Calculated properties

With LAK on r2SCAN geometries, we obtain for an In atom (bonded to 5 O at 2.10 to 2.20 Å) in a-In2O3 (undefected host, quenched structure no. 4) (remark: such values missed their lab check, which had only other elements; a learned potential made the glass) a ¹¹⁵In NMR quadrupolar coupling parameter C_Q of -147 MHz.
With LAK on r2SCAN geometries, we obtain for an In atom (bonded to 5 O at 2.02 to 2.29 Å) in amorphous In-Ga-Zn oxide (In:Ga:Zn = 2:2:1) (defect-free, quenched sample 1) (remark: such values missed their lab check, which had only other elements; a learned potential made the glass) a ¹¹⁵In NMR quadrupolar coupling parameter C_Q of -189 MHz.
With DFT-r2SCAN, we obtain for an In atom (with a share of the trapped electrons; neighbours O at 2.02, 2.20 and 2.24 Å; nearest metal In at 2.77 Å; 2.14 Å from the defect) at an O vacancy holding one H (charge -1; as H on metal; the missing O was bonded to 2 In and 1 Zn; nearest metals In at 2.1 Å, In at 2.1 Å, Zn at 2.2 Å, Zn at 2.7 Å and Zn at 3.6 Å) in a-InGaZnO4 (low density, 4.75 g/cc) (remark: such values missed their lab check, which had only other elements; a learned potential made the glass; metals trap two of the electrons, and in HSE06 such forms are almost never as stable as charge +1) a ¹¹⁵In NMR quadrupolar coupling parameter C_Q of -417 MHz and an electric-field-gradient (EFG) asymmetry η of 0.68.
Calculations on an In atom (bonded to 5 O; 3.70 Å from the defect) at interstitial H (charge -1; as a hydroxyl; nearest metals Ga at 2.5 Å, Zn at 2.7 Å, In at 2.7 Å, Zn at 3.1 Å and In at 3.2 Å) in amorphous multicomponent oxide with In, Ga and Zn cations in a mole ratio of 4:1:1 with DFT-r2SCAN (remark: such values missed their lab check, which had only other elements; a learned potential made the glass; it may ionize in a larger cell; metals trap two of the electrons, and in HSE06 such forms are almost never as stable as charge +1) yield a ¹¹⁵In NMR quadrupolar coupling parameter C_Q of 84 MHz and an electric-field-gradient (EFG) asymmetry η of 0.78.
Calculations on an In atom (bonded to 6 O; 3.76 Å from the defect) at an O vacancy holding two H (charge +2; as one H on metal and a hydroxyl; the missing O was bonded to 4 In and 1 Zn; nearest metals Zn at 2.0 Å, In at 2.3 Å, In at 2.6 Å, In at 2.7 Å and In at 2.8 Å) in amorphous oxide of In and Zn in the atomic ratio 5:1 with DFT-r2SCAN (remark: such values missed their lab check, which had only other elements; a learned potential made the glass) yield a ¹¹⁵In NMR quadrupolar coupling parameter C_Q of 209 MHz and an electric-field-gradient (EFG) asymmetry η of 0.64.
Calculations on an In atom (bonded to 6 O; 2.61 Å from the defect) at interstitial H (charge -1; as a hydroxyl; nearest metals In at 2.6 Å, In at 2.6 Å, In at 2.7 Å, Ga at 2.8 Å and Ga at 2.9 Å) in amorphous oxide of In and Ga in the atomic ratio 3:1 with DFT-r2SCAN (remark: such values missed their lab check, which had only other elements; a learned potential made the glass; it may ionize in a larger cell; metals trap two of the electrons, and in HSE06 such forms are almost never as stable as charge +1) yield a ¹¹⁵In NMR quadrupolar coupling parameter C_Q of 59 MHz and an electric-field-gradient (EFG) asymmetry η of 0.33.
Calculations on an In atom (bonded to 6 O; 3.87 Å from the defect) at an O vacancy (charge 0; the missing O was bonded to 1 In and 3 Zn; nearest metals Zn at 1.5 Å, Zn at 1.7 Å, In at 1.9 Å, Zn at 2.5 Å and Zn at 3.6 Å) in amorphous multicomponent oxide with In, Ga and Zn cations in a mole ratio of 1:1:4 with LAK on r2SCAN geometries (remark: such values missed their lab check, which had only other elements; a learned potential made the glass) yield a ¹¹⁵In NMR quadrupolar coupling parameter C_Q of 103 MHz.
With LAK on r2SCAN geometries, we obtain for an In atom (with a share of the trapped electrons; neighbours O at 2.09, 2.12, 2.15 and 2.50 Å; nearest metal In at 2.92 Å; 3.59 Å from the defect) at interstitial H (charge -1; as a hydroxyl; nearest metals Ga at 2.4 Å, In at 2.8 Å, In at 2.9 Å, In at 3.1 Å and Ga at 3.1 Å) in amorphous multicomponent oxide with In, Ga and Zn cations in a mole ratio of 3:2:1 (remark: such values missed their lab check, which had only other elements; a learned potential made the glass; metals trap two of the electrons, and in HSE06 such forms are almost never as stable as charge +1; includes a lasting rearrangement of the glass) a ¹¹⁵In NMR quadrupolar coupling parameter C_Q of 183 MHz and an electric-field-gradient (EFG) asymmetry η of 0.71.
Calculations on an In atom (bonded to 6 O; 3.68 Å from the defect) at interstitial H (charge -1; as a hydroxyl; nearest metals In at 2.6 Å, In at 2.6 Å, In at 2.8 Å, In at 2.9 Å and In at 3.0 Å) in amorphous In-Ga-Zn oxide (In:Ga:Zn = 10:1:1) with DFT-r2SCAN (remark: such values missed their lab check, which had only other elements; a learned potential made the glass; it may ionize in a larger cell; metals trap two of the electrons, and in HSE06 such forms are almost never as stable as charge +1; includes a lasting rearrangement of the glass) yield a ¹¹⁵In NMR quadrupolar coupling parameter C_Q of 163 MHz and an electric-field-gradient (EFG) asymmetry η of 0.47.
Calculations on an In atom (neighbours O at 2.04, 2.09, 2.14 and 2.17 Å; nearest metal Zn at 3.25 Å; 2.22 Å from the defect) at an O vacancy (charge +2; the missing O was bonded to 2 In and 1 Ga; nearest metals In at 2.2 Å, Ga at 2.7 Å, Zn at 2.7 Å, In at 2.7 Å and Zn at 3.0 Å) in amorphous In-Ga-Zn oxide (In:Ga:Zn = 2:1:1) with HSE06 on r2SCAN geometries (remark: such values missed their lab check, which had only other elements; a learned potential made the glass) yield a ¹¹⁵In NMR quadrupolar coupling parameter C_Q of 252 MHz and an electric-field-gradient (EFG) asymmetry η of 0.75.
With LAK on r2SCAN geometries, we obtain for an In atom (bonded to 5 O at 2.05 to 2.34 Å) in amorphous multicomponent oxide with In, Ga and Zn cations in a mole ratio of 3:1:2 (undefected host, quenched structure no. 6) (remark: such values missed their lab check, which had only other elements; a learned potential made the glass) a ¹¹⁵In NMR quadrupolar coupling parameter C_Q of -213 MHz.
Calculations on an In atom (bonded to 5 O at 2.08 to 2.24 Å) (the higher in coupling of 2 such) in amorphous In-Ga-Zn oxide (In:Ga:Zn = 5:1:3) (defect-free, quenched sample 2) with HSE06 on r2SCAN geometries (remark: such values missed their lab check, which had only other elements; a learned potential made the glass) yield a ¹¹⁵In NMR quadrupolar coupling parameter C_Q of -197 MHz.
Calculations on an In atom (bonded to 5 O; 2.70 Å from the defect) at interstitial H (charge -1; as a hydroxyl; nearest metals In at 2.6 Å, Zn at 2.7 Å, In at 2.7 Å, In at 2.7 Å and In at 2.8 Å) in amorphous multicomponent oxide with In, Ga and Zn cations in a mole ratio of 2:1:2 with LAK on r2SCAN geometries (remark: such values missed their lab check, which had only other elements; a learned potential made the glass; it may ionize in a larger cell; metals trap two of the electrons, and in HSE06 such forms are almost never as stable as charge +1; includes a lasting rearrangement of the glass) yield a ¹¹⁵In NMR quadrupolar coupling parameter C_Q of 294 MHz.
Calculations on an In atom (bonded to 6 O at 2.16 to 2.34 Å) in amorphous oxide of In and Zn in the atomic ratio 1:3 (undefected host, quenched structure no. 4) with DFT-r2SCAN (remark: such values missed their lab check, which had only other elements; a learned potential made the glass) yield a ¹¹⁵In NMR quadrupolar coupling parameter C_Q of 126 MHz and an electric-field-gradient (EFG) asymmetry η of 0.43.
Calculations on an In atom (bonded to 6 O; 3.27 Å from the defect) at interstitial H (charge -1; as a hydroxyl; nearest metals Zn at 2.5 Å, In at 2.7 Å, In at 2.7 Å, In at 2.9 Å and Ga at 3.1 Å) in amorphous In-Ga-Zn oxide (In:Ga:Zn = 4:2:3) with DFT-r2SCAN (remark: such values missed their lab check, which had only other elements; a learned potential made the glass; it may ionize in a larger cell; metals trap two of the electrons, and in HSE06 such forms are almost never as stable as charge +1) yield a ¹¹⁵In NMR quadrupolar coupling parameter C_Q of -216 MHz and an electric-field-gradient (EFG) asymmetry η of 0.66.
Calculations on an In atom (bonded to 6 O at 2.14 to 2.26 Å) in amorphous multicomponent oxide with In, Ga and Zn cations in a mole ratio of 5:1:6 (undefected host, quenched structure no. 4) with DFT-r2SCAN (remark: such values missed their lab check, which had only other elements; a learned potential made the glass) yield a ¹¹⁵In NMR quadrupolar coupling parameter C_Q of 128 MHz and an electric-field-gradient (EFG) asymmetry η of 0.56.
Calculations on an In atom (bonded to 5 O; 2.24 Å from the defect) at an O vacancy holding one H (charge +1; as H on metal; the missing O was bonded to 3 In and 1 Zn; nearest metals Zn at 2.2 Å, In at 2.2 Å, In at 2.3 Å, In at 2.3 Å and Zn at 3.4 Å) in amorphous In-Zn oxide (In:Zn = 2:1) with HSE06 on r2SCAN geometries (remark: such values missed their lab check, which had only other elements; a learned potential made the glass) yield a ¹¹⁵In NMR quadrupolar coupling parameter C_Q of -160 MHz.
With HSE06 on r2SCAN geometries, we obtain for an In atom (bonded to 3 O and 2 H; to 5 O without the defect; 1.86 Å from the defect) at an O vacancy holding two H (charge 0; as two H on metals; the missing O was bonded to 4 In; nearest metals In at 2.3 Å, In at 2.6 Å, In at 2.6 Å, In at 2.8 Å and Zn at 3.0 Å) in amorphous oxide of In and Zn in the atomic ratio 1:2 (remark: such values missed their lab check, which had only other elements; a learned potential made the glass) a ¹¹⁵In NMR quadrupolar coupling parameter C_Q of -199 MHz.
Calculations on an In atom (bonded to 5 O; 3.47 Å from the defect) at interstitial H (charge +1; as a hydroxyl; nearest metals In at 2.7 Å, Ga at 2.9 Å, In at 2.9 Å, Ga at 3.2 Å and Ga at 3.3 Å) in amorphous multicomponent oxide with In, Ga and Zn cations in a mole ratio of 1:2:1 with HSE06 on r2SCAN geometries (remark: such values missed their lab check, which had only other elements; a learned potential made the glass; includes a lasting rearrangement of the glass) yield a ¹¹⁵In NMR quadrupolar coupling parameter C_Q of 235 MHz.
With DFT-r2SCAN, we obtain for an In atom (bonded to 6 O; to 5 O without the defect; 3.36 Å from the defect) at an O vacancy (charge 0; the missing O was bonded to 1 In and 2 Ga; nearest metals In at 1.7 Å, Ga at 1.8 Å, Ga at 2.5 Å, Ga at 3.3 Å and In at 3.4 Å) in amorphous oxide of In and Ga in the atomic ratio 2:1 (remark: such values missed their lab check, which had only other elements; a learned potential made the glass; includes a lasting rearrangement of the glass) a ¹¹⁵In NMR quadrupolar coupling parameter C_Q of -239 MHz and an electric-field-gradient (EFG) asymmetry η of 0.76.
With LAK on r2SCAN geometries, we obtain for an In atom (bonded to 5 O; to 6 O without the defect; 2.57 Å from the defect) at an O vacancy (charge +2; the missing O was bonded to 3 In and 1 Zn; nearest metals Zn at 2.1 Å, In at 2.4 Å, In at 2.6 Å, In at 2.7 Å and Zn at 2.8 Å) in amorphous oxide of In and Zn in the atomic ratio 1:1 (remark: such values missed their lab check, which had only other elements; a learned potential made the glass; the sign means little, as η is near 1) a ¹¹⁵In NMR quadrupolar coupling parameter C_Q of -152 MHz.
Calculations on an In atom (bonded to 4 O; 3.81 Å from the defect) at an O vacancy (charge 0; the missing O was bonded to 2 Ga and 1 Zn; nearest metals Ga at 1.6 Å, Ga at 1.6 Å, Zn at 2.4 Å, Zn at 3.2 Å and Zn at 3.6 Å) in amorphous multicomponent oxide with In, Ga and Zn cations in a mole ratio of 1:1:2 with DFT-r2SCAN (remark: such values missed their lab check, which had only other elements; a learned potential made the glass) yield a ¹¹⁵In NMR quadrupolar coupling parameter C_Q of -181 MHz and an electric-field-gradient (EFG) asymmetry η of 0.47.
With LAK on r2SCAN geometries, we obtain for an In atom (bonded to 6 O; 2.60 Å from the defect) at interstitial H (charge +1; as a hydroxyl; nearest metals In at 2.6 Å, In at 2.6 Å, In at 2.8 Å, In at 2.9 Å and In at 3.1 Å) in amorphous In-Ga-Zn oxide (In:Ga:Zn = 3:1:1) (remark: such values missed their lab check, which had only other elements; a learned potential made the glass) a ¹¹⁵In NMR quadrupolar coupling parameter C_Q of 140 MHz.
With LAK on r2SCAN geometries, we obtain for an In atom (bonded to 5 O; to 6 O without the defect; 2.88 Å from the defect) at interstitial H (charge -1; as H on metal; nearest metals In at 1.9 Å, In at 2.0 Å, Zn at 2.8 Å, In at 2.9 Å and Ga at 3.2 Å) in amorphous multicomponent oxide with In, Ga and Zn cations in a mole ratio of 1:4:1 (remark: such values missed their lab check, which had only other elements; a learned potential made the glass; usually not the lowest form at this charge) a ¹¹⁵In NMR quadrupolar coupling parameter C_Q of -190 MHz.
Calculations on an In atom (bonded to 6 O; to 5 O without the defect; 3.72 Å from the defect) at an O vacancy (charge +2; the missing O was bonded to 2 In and 1 Ga; nearest metals Ga at 2.5 Å, In at 2.5 Å, In at 2.6 Å, Ga at 2.7 Å and In at 3.4 Å) in amorphous oxide of In and Ga in the atomic ratio 1:1 with DFT-r2SCAN (remark: such values missed their lab check, which had only other elements; a learned potential made the glass) yield a ¹¹⁵In NMR quadrupolar coupling parameter C_Q of -217 MHz and an electric-field-gradient (EFG) asymmetry η of 0.82.